Sc3N2 (space group P-3m1), +0.5% (0001) biaxial strain
functional: r2SCAN
density of states within about 0.2 eV of the Fermi level: 0.323 states/eV per atom
energy relative to the unstrained cell: 0.811 meV/atom
mean in-plane stress, positive in tension: 1.810 GPa

TiCoAl5 (space group P4/mmm)
functional: PBEsol
bulk modulus: 121 GPa